Calculated properties

formula, symmetry, case, functional, remark, result
one fluorine atom introduced into the amorphous Ru70Ta30 structure, -, "mean across supercells, quantum tunneling not included", PBEsol + harmonic transition-state theory on rescaled r2SCAN geometries and vibrations, "not checked against measurements; the glass itself settled at a site, which makes this unsure; a most stable site has a host atom moved to another place, and a lower one may have been missed; an unconverged hop may be higher; for H in metallic glasses such barriers are mostly above the measured ones; a learned potential made the glass; may be off by several orders of magnitude", diffusion coefficient at 25 °C as log₁₀(D/(m²/s)) -40.4; diffusion coefficient at 100 °C as log₁₀(D/(m²/s)) -33.6; diffusion coefficient at 400 °C as log₁₀(D/(m²/s)) -21.7
one boron atom introduced into the amorphous Ti60Ni40 structure, -, "mean across supercells, quantum tunneling not included", RPBE + harmonic transition-state theory on rescaled r2SCAN geometries and vibrations, "not checked against measurements; a site's energy may be too low, if the glass itself settled; a most stable site has a host atom moved to another place, and a lower one may have been missed; the chain of hops may not join up in DFT; a learned potential made the glass; may be off by several orders of magnitude", diffusion coefficient at 25 °C as log₁₀(D/(m²/s)) -33.4; diffusion coefficient at 100 °C as log₁₀(D/(m²/s)) -28.0; diffusion coefficient at 400 °C as log₁₀(D/(m²/s)) -18.4
TiAlN2, I41/amd, "S hopping between interstitial positions, ground state S_N with the N atom pushed out, slow axis [001]", r2SCAN+rVV10 + harmonic transition-state theory on rescaled r2SCAN geometries and vibrations, "not checked against measurements; the small cell strains the interstitial, raising its energy; the small cell strains the saddle, raising its energy; one saddle of the network is mostly a move of host atoms, with an assumed prefactor; a lower path may have been missed; most of the impurity would be trapped at vacancies, so a measured diffusivity would be lower", log₁₀[D(100 °C)/(m² s⁻¹)] -57.9; log₁₀[D(400 °C)/(m² s⁻¹)] -34.9; log₁₀[D(800 °C)/(m² s⁻¹)] -24.3; activation energy for diffusion from the Arrhenius slope at 400 °C 3.80 eV; log₁₀[D₀/(m² s⁻¹)] at 400 °C -6.4
titanium trialuminide, I4/mmm, "He hopping between interstitial positions, fast-diffusion direction, parallel to the (001) plane", r2SCAN+rVV10 + harmonic transition-state theory on rescaled r2SCAN geometries and vibrations, "not checked against measurements; most of the impurity would be trapped at vacancies, so a measured diffusivity would be lower", log₁₀[D(100 °C)/(m² s⁻¹)] -14.8; log₁₀[D(400 °C)/(m² s⁻¹)] -10.4; log₁₀[D(800 °C)/(m² s⁻¹)] -8.4; activation energy for diffusion from the Arrhenius slope at 400 °C 0.73 eV; log₁₀[D₀/(m² s⁻¹)] at 400 °C -4.9